Computed values

## MgGaSb (Pnma)
r²SCAN results
average on-site harmonic force constant for magnesium: 51 N/m
average on-site harmonic force constant for gallium: 31 N/m
average on-site harmonic force constant for antimony: 76 N/m

## tetragonal lithium uranium oxide (Li3UO4) (I4/mmm)
r2SCAN+U results
dNN(U–O): 2.01 Å
dNN(Li–O): 2.09 Å